Simulation summary

## Ca3GeN (No. 221)
r²SCAN, harmonic results
min. optical phonon freq. at Γ (DFT-r2SCAN, neg. if imag.): 118 cm^-1
r2SCAN wavenumber of the highest optical mode at Γ excluding the non-analytical term: 351 cm^-1
r2SCAN frequency of the softest cell-doubling mode (imaginary shown as negative): 42 cm^-1
frequency of the most unstable phonon mode from r2SCAN (negative, or 0 if all modes are stable): 0 cm^-1
maximum phonon frequency (r2SCAN): 424 cm^-1
average phonon frequency (r2SCAN): 198 cm^-1

## RbSrAs (No. 129), element: Rb, at: M
r²SCAN, harmonic results
min. optical phonon freq. at Γ (DFT-r2SCAN, neg. if imag.): 28 cm^-1
r2SCAN wavenumber of the highest optical mode at Γ excluding the non-analytical term: 157 cm^-1
r2SCAN frequency of the softest cell-doubling mode (imaginary shown as negative): -20 cm^-1
frequency of the most unstable phonon mode from r2SCAN (negative, or 0 if all modes are stable): -20 cm^-1
maximum phonon frequency (r2SCAN): 180 cm^-1
r2SCAN minimum phonon frequency at M (imaginary modes shown as negative): -20 cm^-1